Simulation summary

Crystal; Space group; System; Method; Interatomic separation r(Te-In) for the 4 In atoms closest to Te [Å]; Harmonic tellurium–indium stretch constant for the 4 closest indium atoms [eV/Å²]
zinc-blende InP; F-43m; Te on P's site, charge +1; GGA-PBEsol; 2.85; 3.9